At the r2SCAN on r2SCAN+rVV10 geometries level, Ta-doped 2H-WS2 (P63/mmc) with 4.17% of W sites substituted (7.7×10²⁰ cm⁻³) (bulk layered host at its undoped r2SCAN+rVV10 lattice constants, regularly spaced neutral dopants, without spin-orbit effects) (remark: the same calculation in HSE06 missed its lab check) shows an optical effective mass of holes m*_opt of 0.810 m0 and a plasma energy Ep without background dielectric screening of 1.14 eV.

At the r2SCAN on r2SCAN+rVV10 geometries level, Nb-substituted 2H-MoTe2 (P63/mmc, 12.5% of the Mo sublattice, 1.6×10²¹ dopants/cm³) (bulk layered host at its undoped r2SCAN+rVV10 lattice constants, regularly spaced neutral dopants, without spin-orbit effects) (remark: the same calculation in HSE06 missed its lab check; the band is ill-defined at some k-points; the sampled k-points may miss some valleys) shows an optical effective mass of holes m*_opt of 1.57 m0 and a plasma energy Ep without background dielectric screening of 1.19 eV.

At the DFT (r2SCAN) level, cubic SiC (3C, F-43m) with 3.7% of the silicon atoms replaced by aluminum (1.8×10²¹ cm⁻³) (periodic dopants in charge state q = 0, undoped lattice parameters from r2SCAN, w/o SOC) (remark: the same calculation in HSE06 missed its lab check) shows an optical effective mass of holes m*_opt of 0.789 m0 and a plasma energy Ep without background dielectric screening of 1.77 eV.

According to LAK on r2SCAN geometries, Si3Ge in the P-4m2 structure with 2.08% substitution of Si by Al (7.5×10²⁰ cm⁻³) (ordered alloy, periodic array of neutral dopants, site beside 2 Si and 2 Ge, at the undoped r2SCAN lattice, site symmetry mm2, no spin-orbit coupling) (remark: the same calculation in HSE06 missed its lab check; another form is close in energy, and other methods may prefer it) has an optical effective mass of holes m*_opt of 0.368 m0 and a plasma energy Ep without background dielectric screening of 1.68 eV.